Calculated properties

| compound | space group | case | theory | remark | result |
|---|---|---|---|---|---|
| MgCu4Sn-type MgYNi₄ | - | - | MN12-L | - | mean density of states in a window of roughly ±0.2 eV centred on E_F 0.618 states/eV per atom |
| BaCo₂As₂ | I4/mmm | - | r²SCAN | - | mean density of states in a window of roughly ±0.2 eV centred on E_F 0.936 states/eV per atom |
| CoAgCuAl | Pmmm | in the unit cell of PtAgCuAl | GGA-PBEsol | - | mean density of states in a window of roughly ±0.2 eV centred on E_F 0.617 states/eV per atom; Fermi-surface average of v_F 2.751 10⁵ m/s; highest spin magnetic moment among all atomic sites 0.000 Bohr magnetons |
| Y₂Sn | P4/nmm | - | DFT-LDA | doubtful: the average over energy may be far from the value at the Fermi level itself, and can even change the other way | mean density of states in a window of roughly ±0.2 eV centred on E_F 0.796 states/eV per atom |
| Rh | Fm-3m | -1.2% uniaxial strain parallel to [111] | GGA-PBEsol | - | mean density of states in a window of roughly ±0.2 eV centred on E_F 1.276 states/eV per atom; Fermi-surface average of v_F 6.224 10⁵ m/s; strain energy per atom 3.474 meV atom⁻¹; uniaxial stress σ (positive in tension) -6.590 GPa |
| Ni₃In | Pm-3m | applied [001]–[110] shear of +4.5% | r²SCAN | - | mean density of states in a window of roughly ±0.2 eV centred on E_F 0.697 states/eV per atom; Fermi-surface average of v_F 2.952 10⁵ m/s; spin polarization ratio near the Fermi energy -63.49 %; highest spin magnetic moment among all atomic sites 0.356 Bohr magnetons; strain energy per atom 9.010 meV atom⁻¹; shear stress σ_s 4.998 GPa |
| Fe₇Ni₃ | C2/m | -1% uniaxial strain parallel to [001] | HSE | - | mean density of states in a window of roughly ±0.2 eV centred on E_F 0.382 states/eV per atom; spin polarization ratio near the Fermi energy -44.84 %; highest spin magnetic moment among all atomic sites 3.110 Bohr magnetons |
| Y₄Sb₃S | Pmm2 | biaxially strained by +1% in the (100) plane | r²SCAN | - | mean density of states in a window of roughly ±0.2 eV centred on E_F 0.348 states/eV per atom; strain energy per atom 2.286 meV atom⁻¹; mean biaxial stress (tension positive) 1.292 GPa |
| ZrTi₂Si₂ | P4/mbm | -2% uniaxial strain parallel to [001] | OFR2 | - | mean density of states in a window of roughly ±0.2 eV centred on E_F 0.776 states/eV per atom |
| TaNbPd4 | Cmmm | +2% biaxial strain in the (001) plane | BEEF-vdW | - | mean density of states in a window of roughly ±0.2 eV centred on E_F 0.720 states/eV per atom |
| YRu₃Si₂ | P6/mmm | biaxially strained by -1% in the (10-10) plane | r²SCAN | doubtful | mean density of states in a window of roughly ±0.2 eV centred on E_F 0.832 states/eV per atom |
| YSe | Fm-3m | in the unit cell of YS | r²SCAN | - | mean density of states in a window of roughly ±0.2 eV centred on E_F 0.415 states/eV per atom; Fermi-surface average of v_F 9.825 10⁵ m/s; Voigt–Reuss–Hill shear modulus 51.86 GPa; isotropic Young's modulus in the Voigt–Reuss–Hill (VRH) scheme 138.6 GPa; c11 353.1 GPa; c12 35.01 GPa |
| MnFeGe | Pmmn | pressurized to 2 GPa | r²SCAN | - | mean density of states in a window of roughly ±0.2 eV centred on E_F 0.417 states/eV per atom; spin polarization ratio near the Fermi energy -37.84 %; highest spin magnetic moment among all atomic sites 3.297 Bohr magnetons |
| ScMnGe | P4/nmm | - | HSE | - | mean density of states in a window of roughly ±0.2 eV centred on E_F 0.283 states/eV per atom; spin polarization ratio near the Fermi energy -54.94 %; highest spin magnetic moment among all atomic sites 4.174 Bohr magnetons; total energy with respect to the P-62m structure 5.11 meV atom⁻¹ |
| AlB2-type ZrB₂ | - | - | MS-PBEl | - | mean density of states in a window of roughly ±0.2 eV centred on E_F 0.106 states/eV per atom |
| InGaNSb | P3m1 | pressurized to 12 GPa | HSE | - | mean density of states in a window of roughly ±0.2 eV centred on E_F 0.227 states/eV per atom |